First-principles data

crystal  system  theory  remark  result
amorphous Ga-Zn oxide (Ga:Zn = 5:1)  Ga atom (neighbours O at 1.83, 1.83, 1.85 and 1.86 Å; nearest metal Ga at 3.01 Å; 4.53 Å from the defect) at an O vacancy holding one H (charge 0; as H on metal; the missing O was bonded to 3 Ga; nearest metals Ga at 1.6 Å, Ga at 1.7 Å, Ga at 2.3 Å, Ga at 3.3 Å and Ga at 3.4 Å)  LAK on r2SCAN geometries  not checked against measurements; a learned potential made the glass; the isotropic part lacks core polarization; this form is never the stable one in HSE06  isotropic ⁶⁹Ga hyperfine coupling 34.0 MHz; principal ⁶⁹Ga hyperfine value (smallest in size) 32.5 MHz; principal ⁶⁹Ga hyperfine value (middle in size) 32.6 MHz; principal ⁶⁹Ga hyperfine value (largest in size) 36.9 MHz
non-crystalline In–Ga–Zn oxide with [In]:[Ga]:[Zn] = 2:1:1  Ga atom (neighbours O at 1.79, 1.82 and 1.84 Å; H at 1.73 Å; nearest metal Zn at 3.15 Å; 1.73 Å from the defect) at an O vacancy holding one H (charge 0; as H on metal; the missing O was bonded to 2 In and 1 Ga; nearest metals In at 1.7 Å, Ga at 2.0 Å, In at 2.2 Å, Zn at 3.8 Å and In at 3.9 Å)  r2SCAN  not checked against measurements; a learned potential made the glass; it may ionize in a larger cell; this method's Ga and In couplings were 30 to 70% too small in two measured radicals; the isotropic part lacks core polarization; this form is never the stable one in HSE06  isotropic ⁶⁹Ga hyperfine coupling 164 MHz; principal ⁶⁹Ga hyperfine value (smallest in size) 144 MHz; principal ⁶⁹Ga hyperfine value (middle in size) 145 MHz; principal ⁶⁹Ga hyperfine value (largest in size) 202 MHz
amorphous Ga-Zn mixed oxide with a molar Ga-to-Zn ratio of 2:1  metal with the most spin at an O vacancy holding one H (charge 0; with one electron trapped on metals)  HSE06 on r2SCAN geometries  not checked against measurements; a learned potential made the glass; this method's Ga and In couplings were 30 to 70% too small in two measured radicals; the isotropic part lacks core polarization; such forms are almost never the stable ones; some sites may ionize in a larger cell; some sites aren't minima in HSE06  isotropic ⁶⁹Ga hyperfine coupling (mean over 25 sites where that is Ga) 2624 MHz; isotropic ⁶⁹Ga hyperfine coupling (lowest of 25 sites where that is Ga) 1052 MHz; isotropic ⁶⁹Ga hyperfine coupling (highest of 25 sites where that is Ga) 4204 MHz; scatter (1σ) of the isotropic ⁶⁹Ga hyperfine coupling (over 25 sites where that is Ga) 945 MHz
amorphous In-Ga-Zn oxide (In:Ga:Zn = 1:4:1)  Ga atom (neighbours O at 1.92, 1.96, 1.98 and 2.01 Å; nearest metal Ga at 2.91 Å; 2.07 Å from the defect) with the most spin in its sphere at an O vacancy holding one H (charge 0; as H on metal; the missing O was bonded to 2 Ga; nearest metals Ga at 1.7 Å, Ga at 2.1 Å, Ga at 2.7 Å, Zn at 2.8 Å and Zn at 3.1 Å)  r2SCAN  not checked against measurements; a learned potential made the glass; it may ionize in a larger cell; this method's Ga and In couplings were 30 to 70% too small in two measured radicals; the isotropic part lacks core polarization; this form is never the stable one in HSE06  isotropic ⁶⁹Ga hyperfine coupling 1523 MHz; principal ⁶⁹Ga hyperfine value (smallest in size) 1471 MHz; principal ⁶⁹Ga hyperfine value (middle in size) 1473 MHz; principal ⁶⁹Ga hyperfine value (largest in size) 1624 MHz
non-crystalline In–Ga–Zn oxide with [In]:[Ga]:[Zn] = 1:2:1  Ga atom (neighbours O at 1.80, 1.85 and 1.86 Å; nearest metal Zn at 2.81 Å; 1.59 Å from the defect) with the most spin in its sphere at an O vacancy with one H 2.0 Å away (charge 0; as H on metal; the missing O was bonded to 2 Ga and 1 Zn; the metals nearest to the vacant site are Ga at 1.6 Å, Zn at 2.1 Å, Ga at 2.3 Å, Ga at 3.1 Å and Zn at 3.1 Å)  HSE06 on r2SCAN geometries  not checked against measurements; a learned potential made the glass; this method's Ga and In couplings were 30 to 70% too small in two measured radicals; the isotropic part lacks core polarization; this form is never the stable one in HSE06  isotropic ⁶⁹Ga hyperfine coupling 1492 MHz; principal ⁶⁹Ga hyperfine value (smallest in size) 1415 MHz; principal ⁶⁹Ga hyperfine value (middle in size) 1419 MHz; principal ⁶⁹Ga hyperfine value (largest in size) 1640 MHz
amorphous Ga2O3 (a-Ga2O3)  Ga atom (neighbours O at 1.90, 2.01, 2.01, 2.05 and 2.18 Å; H at 1.73 Å; nearest metal Ga at 2.96 Å; 1.73 Å from the defect) at an O vacancy with one H 3.4 Å away (charge 0; as H on metal; the missing O was bonded to 3 Ga; the metals nearest to the vacant site are Ga at 2.2 Å, Ga at 2.4 Å, Ga at 2.6 Å, Ga at 3.1 Å and Ga at 3.3 Å)  LAK on r2SCAN geometries  not checked against measurements; a learned potential made the glass; the isotropic part lacks core polarization; this form is never the stable one in HSE06  isotropic ⁶⁹Ga hyperfine coupling 38.0 MHz; principal ⁶⁹Ga hyperfine value (smallest in size) 35.5 MHz; principal ⁶⁹Ga hyperfine value (middle in size) 35.7 MHz; principal ⁶⁹Ga hyperfine value (largest in size) 42.9 MHz
amorphous Ga-Zn oxide (Ga:Zn = 1:2)  Ga atom (neighbours O at 1.88, 1.95, 1.97 and 2.05 Å; nearest metal Zn at 2.76 Å; 2.64 Å from the defect) with the most spin in its sphere at an O vacancy holding one H (charge 0; as H on metal; the missing O was bonded to 2 Ga and 1 Zn; nearest metals Zn at 1.6 Å, Ga at 2.0 Å, Ga at 2.6 Å, Ga at 3.2 Å and Zn at 3.2 Å)  LAK on r2SCAN geometries  not checked against measurements; a learned potential made the glass; it may ionize in a larger cell; the isotropic part lacks core polarization; this form is never the stable one in HSE06  isotropic ⁶⁹Ga hyperfine coupling 1806 MHz; principal ⁶⁹Ga hyperfine value (smallest in size) 1743 MHz; principal ⁶⁹Ga hyperfine value (middle in size) 1747 MHz; principal ⁶⁹Ga hyperfine value (largest in size) 1927 MHz
non-crystalline In–Ga–Zn oxide with [In]:[Ga]:[Zn] = 5:1:6  Ga atom (neighbours O at 1.85, 1.87 and 1.90 Å; nearest metal Zn at 2.78 Å; 1.83 Å from the defect) with the most spin in its sphere at an O vacancy holding one H (charge 0; as H on metal; the missing O was bonded to 1 In, 1 Ga and 1 Zn; nearest metals Zn at 1.7 Å, Ga at 1.8 Å, In at 2.3 Å, Zn at 3.4 Å and Zn at 3.5 Å)  r2SCAN  not checked against measurements; a learned potential made the glass; it may ionize in a larger cell; this method's Ga and In couplings were 30 to 70% too small in two measured radicals; the isotropic part lacks core polarization; this form is never the stable one in HSE06  isotropic ⁶⁹Ga hyperfine coupling 1730 MHz; principal ⁶⁹Ga hyperfine value (smallest in size) 1661 MHz; principal ⁶⁹Ga hyperfine value (middle in size) 1664 MHz; principal ⁶⁹Ga hyperfine value (largest in size) 1863 MHz